{"formula": "Y2Sc4InGaN8", "sg": "Fmm2", "xc": "DFT-PBEsol", "average nearest-neighbor distance around Ga (CN = 6) [angstrom]": 2.284}
{"formula": "monoclinic YScGa2N4", "sg": "P2/m", "xc": "DFT (LDA)", "average nearest-neighbor distance around Ga (CN = 6) [angstrom]": 2.167}
{"formula": "monoclinic Ga2InN3", "sg": "P21/m", "xc": "DFT-PBEsol", "average nearest-neighbor distance around Ga (CN = 6) [angstrom]": 2.224}